The band of the antisymmetric N-H stretch of hydrogen-bonded NH2 bonded to Si (the higher in wavenumber of 2 such; one mode per cell) at the reacting site after the step N-MoF5* + NH3 → N-MoF4(NH2)* + HF (earlier: MoF6 binds at N-H and loses F as HF; one surface proton had also moved) on β-Si3N4(0001) functionalized with NH2 at 6.0/nm² and NH at 6.0/nm² (cell area 1.5 nm²) was studied in r2SCAN+rVV10 (remark: the product may have lower forms), where its d_avg of the bonds involved in the stretching mode equals 1.006 angstrom, its Cartesian force constant of the bonded pair projected onto the bond axis equals 43.4 eV/Å² and its HB length (H...N) equals 2.33 angstrom.
Within PBEsol, the band of the symmetric Si-H stretch of SiH3 bonded to Si (one mode per cell) at the reacting site after the step Si2H6(g) → Si2H5* + H* (at an adatom and the nearest rest atom (bare Si and bare Si)) on clean Si(111)-2×2 with adatoms (1.5 nm² cell) (remark: the product may have lower forms) is found to have a d_avg of the bonds involved in the stretching mode of 1.500 angstrom.
Within rev-vdW-DF2, the band of the C-H stretch of CH bonded to two C and Hf (5 modes per cell) at the reacting site before the step O-Hf(C5H5)(NMe2)2* → O-HfH(C5H5)(NMe2)* + MeN=CH2 (earlier: HfCp(NMe2)3 binds at O-H and loses NMe2 as HNMe2) on α-cristobalite SiO2(101) surface with 4.9 single silanol groups per nm² (cell area 1.6 nm²) is found to have a d_avg of the bonds involved in the stretching mode of 1.089 angstrom.